According to optPBE-vdW, rhombohedral GeTe (shear strain of +5.4% between the [11-20] and [1-100] directions) has an E_strain of 8.280 meV atom⁻¹ and a shear stress of 1.676 GPa.